First-principles data

crystal	system	functional	remark	result
SiH2I2(ads) → SiH2I(ads) + I(ads) on MoSi2(112) (tetragonal, Si termination, F precoverage 14.5 nm⁻²)	simulation cell of 1.24 nm² in the surface plane	harmonic transition-state theory on RPBE//rev-vdW-DF2	the surface itself rearranges; the layer rearranges into a higher form than its reference, and a lower one may exist; the layer has a lower arrangement that the search missed; may include a further rebuilding of the surface; only an estimate, as no saddle converged	log10 of the backward rate constant in s⁻¹ (300 °C, per site at unit coverages) -23.7
the reaction Ta((CH3)3CN)(N(CH3)2)3(NH3)* → Ta((CH3)3CN)(N(CH3)2)2(NH3)* + N(CH3)2* on N-terminated ε-TaN(10-11)	-	harmonic transition-state theory on RPBE//rev-vdW-DF2	-	log10 of the backward rate constant in s⁻¹ (300 °C, per site at unit coverages) -8.3
Si2Cl6(ads) → SiCl2SiCl3(ads) + Cl(ads) on Si-terminated IrSi(011), axes b < a < c, at an P precoverage of 10.2 nm⁻²	simulation cell of 1.57 nm² in the surface plane	harmonic transition-state theory on RPBE//rev-vdW-DF2	the surface itself rearranges; the layer rearranges into a higher form than its reference, and a lower one may exist; an adsorbed state may be short-lived; the saddle has no imaginary mode on a rigid slab; DFT didn't follow the whole path	log10 of the backward rate constant in s⁻¹ (300 °C, per site at unit coverages) 6.5
the reaction HCOOH* → CHOH* + O* on Ru(0001) precovered with 1.3 cod per nm²	1.59 nm² cell, cod: 1,5-cyclooctadiene	harmonic transition-state theory on r²SCAN+rVV10//rev-vdW-DF2	the same calculation in rev-vdW-DF2 missed its lab check on clean surfaces' barriers; an adsorbed state may be short-lived	log10 of the backward rate constant in s⁻¹ (300 °C, per site at unit coverages) 2.1
splitting of Ni(CO)3* into Ni(CO)2* and CO* on the Ni2Al3(10-11) surface with aluminum as the outermost layer	-	harmonic transition-state theory on r²SCAN+rVV10//rev-vdW-DF2	the same calculation in rev-vdW-DF2 missed its lab check on barriers	log10 of the backward rate constant in s⁻¹ (300 °C, per site at unit coverages) 2.8
reaction Mo(PhMe)2* → Mo(cyclo[C(CH2)CHCHCHCHCH])(PhMe)* + H* on Mo(110)	-	harmonic transition-state theory on RPBE//rev-vdW-DF2	an adsorbate's ring lies on the surface, and has nearly left its metal	log10 of the backward rate constant in s⁻¹ (300 °C, per site at unit coverages) -8.5
H-transfer step from adsorbed W(CH3)6 to the W(110) surface, W(CH3)6* → W(CH2)(CH3)5* + H*	-	harmonic transition-state theory on r²SCAN+rVV10//rev-vdW-DF2	the same calculation in rev-vdW-DF2 missed its lab check on barriers	log10 of the backward rate constant in s⁻¹ (300 °C, per site at unit coverages) -21.1
reaction SiCl* → Cl* + Si* on Si-terminated NbSi2(10-12) precovered with 3.9 N per nm²	simulation cell of 1.53 nm² in the surface plane	harmonic transition-state theory on r²SCAN+rVV10//rev-vdW-DF2	the same calculation in rev-vdW-DF2 missed its lab check on clean surfaces' barriers; the surface itself rearranges; the layer rearranges into a lower form than its reference; the layer has a lower arrangement that the search missed; the search may have missed a lower arrangement of the layer	log10 of the backward rate constant in s⁻¹ (300 °C, per site at unit coverages) 8.3
dissociation SiHCl3* → SiHCl2* + Cl* on the mixed Ru/Si-terminated RuSi(110) surface (CsCl structure) precovered with 6.2 CO per nm²	simulation cell of 0.97 nm² in the surface plane	harmonic transition-state theory on r²SCAN+rVV10//rev-vdW-DF2	the same calculation in rev-vdW-DF2 missed its lab check on clean surfaces' barriers; the surface itself rearranges; DFT didn't follow the whole path	log10 of the backward rate constant in s⁻¹ (300 °C, per site at unit coverages) -5.1
step SiH2I2* → SiH2I* + I* on EtCp-precovered NiSi(111) (Ni/Si termination, 1.9 EtCp nm⁻²)	simulation cell of 1.54 nm² in the surface plane	harmonic transition-state theory on RPBE//rev-vdW-DF2	-	log10 of the backward rate constant in s⁻¹ (300 °C, per site at unit coverages) -2.1; log10 of the reaction probability per collision from the gas (300 °C, if the layer doesn't block it) -8.3
the reaction AlH(CH3)2* → AlH(CH3)* + CH3* on Al/Ni-terminated NiAl(110) precovered with 3.0 (EtCp) per nm²	1.64 nm² cell	harmonic transition-state theory on optB88-vdW//rev-vdW-DF2	the same calculation in rev-vdW-DF2 missed its lab check on clean surfaces' barriers; an adsorbed state may be short-lived; the saddle has no imaginary mode on a rigid slab	log10 of the backward rate constant in s⁻¹ (300 °C, per site at unit coverages) 11.7
dissociation of adsorbed SiH3CH3 into adsorbed SiH2CH3 and adsorbed H on the Si-terminated (011) surface of MnP-type RhSi (b < a < c setting) precovered with 8.8 Cl per nm²	simulation cell of 1.58 nm² in the surface plane	harmonic transition-state theory on RPBE//rev-vdW-DF2	may be too fast, as any rise to the separated fragments isn't counted	log10 of the backward rate constant in s⁻¹ (300 °C, per site at unit coverages) 6.1
H transfer to the surface (Si3H8* → SiH3SiH2SiH2* + H*) on the Si-terminated NiSi2(111) slab with a preadsorbed Cl layer of 8.7 atoms nm⁻²	simulation cell of 1.15 nm² in the surface plane	harmonic transition-state theory on RPBE//rev-vdW-DF2	the surface itself rearranges; the layer rearranges into a higher form than its reference, and a lower one may exist	log10 of the backward rate constant in s⁻¹ (300 °C, per site at unit coverages) 7.0; log10 of the reaction probability per collision from the gas (300 °C, if the layer doesn't block it) -28.3
surface reaction Si2H6(a) → 2 SiH3(a) on Si-terminated TaSi2 (10-12) precovered with 9.2 Cl per square nanometre	simulation cell of 1.53 nm² in the surface plane	harmonic transition-state theory on RPBE//rev-vdW-DF2	the surface itself rearranges; the layer rearranges into a higher form than its reference, and a lower one may exist; the layer has a lower arrangement that the search missed; counts from the reactant's rearranged layer; the top may be too high, as its layer is in a higher form than the reactant's; may include a further rebuilding of the surface; the layer is metastable; only an estimate, as no saddle converged	log10 of the backward rate constant in s⁻¹ (300 °C, per site at unit coverages) 7.5
H-transfer step from adsorbed SiH2(CH3)2 to the Ni(111) surface, SiH2(CH3)2* → SiH(CH3)2* + H*	-	harmonic transition-state theory on RPBE//rev-vdW-DF2	it probably has a faster way to split; no saddle was found on the path	log10 of the backward rate constant in s⁻¹ (300 °C, per site at unit coverages) 3.2; log10 of the reaction probability per collision from the gas (300 °C) -4.1
adsorbed cyclo[CH(SiCl)CHCHCHCH] → adsorbed cyclopentadienyl + adsorbed SiCl on ScSi(010), Sc/Si-terminated, axes c < a < b	-	harmonic transition-state theory on rev-vdW-DF2	this method missed its lab check on barriers; a bond is so stretched that an adsorbate may be little more than its pieces; the path may rise further; only an estimate, as no saddle converged	log10 of the backward rate constant in s⁻¹ (300 °C, per site at unit coverages) -7.6
reaction HI* → H* + I* on Ir(111) precovered with 1.9 (Cp) per nm²	simulation cell of 1.61 nm² in the surface plane	harmonic transition-state theory on optB88-vdW//rev-vdW-DF2	the same calculation in rev-vdW-DF2 missed its lab check on clean surfaces' barriers; the layer has a lower arrangement that the search missed; counts from the reactant's rearranged layer; the top may be too high, as its layer is in a higher form than the reactant's; the saddle is mainly another motion than the bond's breaking	log10 of the backward rate constant in s⁻¹ (300 °C, per site at unit coverages) -3.6
reaction of adsorbed hfac with adsorbed HCOOH to give adsorbed Hhfac and adsorbed HCOO on Rh(100)	Hhfac: hexafluoroacetylacetone (enol), hfac: hexafluoroacetylacetonate	harmonic transition-state theory on rev-vdW-DF2	this method missed its lab check on barriers	log10 of the backward rate constant in s⁻¹ (300 °C, per site at unit coverages) 8.4
the reaction AlH(CH3)2Cl* → AlH(CH3)Cl* + CH3* on Al/Cu-terminated θ-CuAl2(101)	-	harmonic transition-state theory on optB88-vdW//rev-vdW-DF2	the same calculation in rev-vdW-DF2 missed its lab check on barriers; the barrier may be far too high, as the path may not begin at the reactant's lowest pose	log10 of the backward rate constant in s⁻¹ (300 °C, per site at unit coverages) 5.2
*AlH(CH3)2 + *RuF5 → *AlH(CH3)2F + *RuF4 on the mixed Al/Ru-terminated RuAl(110) surface	-	harmonic transition-state theory on r²SCAN+rVV10//rev-vdW-DF2	the same calculation in rev-vdW-DF2 missed its lab check on barriers; the energy of spin polarization is rev-vdW-DF2's; close to its periodic image, so may depend on the cell's size; only an estimate, as no saddle converged; the slab's lower magnetic state isn't used	log10 of the backward rate constant in s⁻¹ (300 °C, per site at unit coverages) -2.2
Br loss from SiBr3N(CH3)2* to give SiBr2N(CH3)2* and Br* on the Si-terminated (210) facet of HfSi (axis convention b < c < a)	-	harmonic transition-state theory on r²SCAN+rVV10//rev-vdW-DF2	the same calculation in rev-vdW-DF2 missed its lab check on barriers; a bond is so stretched that an adsorbate may be little more than its pieces; the saddle is mainly another motion than the bond's breaking	log10 of the backward rate constant in s⁻¹ (300 °C, per site at unit coverages) -4.0
the reaction Al(CH3)F* → Al(CH3)* + F* on Pt(111)	-	harmonic transition-state theory on r²SCAN+rVV10//rev-vdW-DF2	the same calculation in rev-vdW-DF2 missed its lab check on barriers	log10 of the backward rate constant in s⁻¹ (300 °C, per site at unit coverages) 11.2
reaction Hf(CH3O)(MeCp)2(CH3)* → Hf(cyclo[C(CH2)CHCHCHCH])(CH3O)(MeCp)(CH3)* + H* on Hf/N-terminated HfN(100)	-	harmonic transition-state theory on rev-vdW-DF2	this method missed its lab check on barriers; an adsorbate's ring lies on the surface, and has nearly left its metal	log10 of the backward rate constant in s⁻¹ (300 °C, per site at unit coverages) -6.0
WOF4(ads) → WOF3(ads) + F(ads) on WSi2(112) (tetragonal, Si termination, O precoverage 12.1 nm⁻²)	simulation cell of 1.24 nm² in the surface plane	harmonic transition-state theory on optB88-vdW//rev-vdW-DF2	the same calculation in rev-vdW-DF2 missed its lab check on clean surfaces' barriers; the surface itself rearranges; the layer rearranges into a higher form than its reference, and a lower one may exist; the barrier may be too high, as the path starts above the reactants' lowest state; may include a further rebuilding of the surface; DFT didn't follow the whole path; an earlier saddle may be higher	log10 of the backward rate constant in s⁻¹ (300 °C, per site at unit coverages) -1.7
the reaction SiBr3Cl* → SiBr3* + Cl* on Si-terminated ZrSi2(021) (axes c < a < b)	-	harmonic transition-state theory on RPBE//rev-vdW-DF2	DFT didn't follow the whole path	log10 of the backward rate constant in s⁻¹ (300 °C, per site at unit coverages) -3.1; log10 of the reaction probability per collision from the gas (300 °C) -12.5
formation of CoCl* and Cl* from CoCl2* on the Al/Co-terminated CoAl(110) slab with CH3 preadsorbed at a surface density of 6.6 nm⁻²	simulation cell of 0.91 nm² in the surface plane	harmonic transition-state theory on optB88-vdW//rev-vdW-DF2	the same calculation in rev-vdW-DF2 missed its lab check on clean surfaces' barriers	log10 of the backward rate constant in s⁻¹ (300 °C, per site at unit coverages) 7.2; log10 of the reaction probability per collision from the gas (300 °C, if the layer doesn't block it) 0.0
reaction SiH2I2* → SiHI2* + H* on Si-terminated PtSi(011) (axes b < a < c) precovered with 3.8 CH3 per nm²	simulation cell of 1.58 nm² in the surface plane	harmonic transition-state theory on RPBE//rev-vdW-DF2	-	log10 of the backward rate constant in s⁻¹ (300 °C, per site at unit coverages) 1.0
reaction HCl* → Cl* + H* on Si/Ti-terminated C54-TiSi2(131) (axes a < b < c)	-	harmonic transition-state theory on rev-vdW-DF2	this method missed its lab check on barriers; no saddle, as the path falls straight to the products; a reactant or product has no intact minimum	log10 of the backward rate constant in s⁻¹ (300 °C, per site at unit coverages) -4.4
SiHCl3* → SiHCl2* + Cl* on Si-terminated CoSi2(111) with 3.4 EtCp nm⁻² preadsorbed	simulation cell of 1.49 nm² in the surface plane	harmonic transition-state theory on r²SCAN+rVV10//rev-vdW-DF2	the same calculation in rev-vdW-DF2 missed its lab check on clean surfaces' barriers; the layer rearranges into a lower form than its reference; the layer has a lower arrangement that the search missed; the barrier may be too high, as the path starts above the reactants' lowest state; the barrier may be too low, as DFT didn't follow the whole path	log10 of the backward rate constant in s⁻¹ (300 °C, per site at unit coverages) -5.2
the reaction SiH3CH3* → CH3* + SiH3* on Co/Si-terminated CoSi(100) precovered with 20.5 Co per nm²	1.17 nm² cell	harmonic transition-state theory on optB88-vdW//rev-vdW-DF2	the same calculation in rev-vdW-DF2 missed its lab check on clean surfaces' barriers; an adsorbed state may be short-lived; the path may rise further; only an estimate, as no saddle converged; further bonds break past the saddle	log10 of the backward rate constant in s⁻¹ (300 °C, per site at unit coverages) 6.8
splitting of chemisorbed SiCl3CH3 into adsorbed SiCl2CH3 and a chlorine adatom on Si-terminated Mo5Si3(110)	-	harmonic transition-state theory on RPBE//rev-vdW-DF2	-	log10 of the backward rate constant in s⁻¹ (300 °C, per site at unit coverages) -0.5; log10 of the reaction probability per collision from the gas (300 °C) -14.6
the reaction AlH(CH3)2* → Al(CH3)2* + H* on Al/Sc-terminated Al3Sc(111) precovered with 10.3 Sc per nm²	1.16 nm² cell	harmonic transition-state theory on optB88-vdW//rev-vdW-DF2	the same calculation in rev-vdW-DF2 missed its lab check on clean surfaces' barriers; the program warned about an electronic state	log10 of the backward rate constant in s⁻¹ (300 °C, per site at unit coverages) 8.2